DFT results

Q: What does r2SCAN+rVV10 with HSE06 band edges give for P63/mmc InGaO3(10-12) on Pn-3m SiC2N4(100)?
A: The barrier height for holes going from InGaO3 to SiC2N4 is -0.17 eV and the barrier height for electrons going from SiC2N4 to InGaO3 is -2.44 eV.

Task: estimate the r2SCAN+rVV10 with HSE06 band edges result for the tetragonal CdSiAs2(101)/tetragonal CdSnP2(101) heterointerface (remark: not checked against measurements).
Answer: barrier height for holes going from CdSiAs2 to CdSnP2 0.21 eV and barrier height for electrons going from CdSnP2 to CdSiAs2 0.47 eV